Computed values

dissociative electron attachment to gas-phase La(NH2)3 producing La(NH2)2⁻ and NH2 by r2SCAN-D4//ωB97X-D3(BJ) (remark: not checked against measurements) => minimum energy thermochemically required for the reaction at 0 K 3.38 eV
gas-phase ion-pair dissociation e⁻ + GeHFCl → GeHCl⁺ + F⁻ + e⁻ by PBE0-D3(BJ)//ωB97X-D3(BJ) (remark: not checked against measurements) => minimum energy thermochemically required for the reaction at 0 K 9.86 eV
gas-phase ion-pair formation e⁻ + ZnEtBr → ZnEt⁺ + Br⁻ + e⁻ by B2GP-PLYP-D3(BJ)//ωB97X-D3(BJ) (remark: not checked against measurements) => minimum energy thermochemically required for the reaction at 0 K 7.74 eV
gas-phase dissociative electron attachment e⁻ + GaMeF2 → GaF2 + CH3⁻ by PBE0-D3(BJ)//ωB97X-D3(BJ) (remark: not checked against measurements) => minimum energy thermochemically required for the reaction at 0 K 3.30 eV
gas-phase formation of the bare La⁺ ion via e⁻ + La(NH2) → La⁺ + NH2 + 2e⁻ by CCSD(T)//ωB97X-D3(BJ) (remark: not checked against measurements; an atom's spin-orbit lowering may be too small) => minimum energy thermochemically required for the reaction at 0 K 9.75 eV
the gas-phase ion-pair formation e⁻ + MoCpMe → MoCp⁺ + CH3⁻ + e⁻ by CCSD(T)//ωB97X-D3(BJ) (remark: not checked against measurements; some of this molecule's thresholds have a large triples correction) => minimum energy thermochemically required for the reaction at 0 K 8.86 eV
the gas-phase ion-pair formation e⁻ + RuCl3Br → RuCl2Br⁺ + Cl⁻ + e⁻ by PBE0-D3(BJ)//ωB97X-D3(BJ) (remark: not checked against measurements; a ground state's spin is unsure) => minimum energy thermochemically required for the reaction at 0 K 8.26 eV
formation of the SiH3⁺/Rh(CO)2⁻ ion pair in electron collisions with free Rh(SiH3)(CO)2 molecules by B2GP-PLYP-D3(BJ)//ωB97X-D3(BJ) (remark: not checked against measurements) => minimum energy thermochemically required for the reaction at 0 K 8.53 eV
H atom elimination from SnH(OH)3 upon gas-phase electron capture to leave the Sn(OH)3⁻ anion by CCSD(T)//ωB97X-D3(BJ) (remark: not checked against measurements) => minimum energy thermochemically required for the reaction at 0 K 0.05 eV
dissociative electron attachment to gas-phase AlCl(NCO) producing AlCl⁻ and NCO by CCSD(T)//ωB97X-D3(BJ) (remark: not checked against measurements) => minimum energy thermochemically required for the reaction at 0 K 2.99 eV
gas-phase electron-impact dissociative ionization e + SnH(SiH3) → SnH⁺ + SiH3 + 2e by r2SCAN-D4//ωB97X-D3(BJ) (remark: not checked against measurements) => minimum energy thermochemically required for the reaction at 0 K 9.51 eV
gas-phase dissociative ionization e⁻ + nBuSH → CH3CH2CH2CHSH + H⁺ + 2 e⁻, parent molecule: 1-butanethiol by PBE0-D3(BJ)//ωB97X-D3(BJ) (remark: not checked against measurements) => minimum energy thermochemically required for the reaction at 0 K 17.43 eV